First-principles data

C₈H₈I₄ [P2₁/c] was studied in HSE06+D3, where its calculated VBM–CBM gap equals 3.6 eV.

IrPd₂AgO₆ [R3] (with the lattice vectors of IrNi₂AgO₆) was studied in GGA-PBEsol, where its calculated VBM–CBM gap equals 0.0 eV.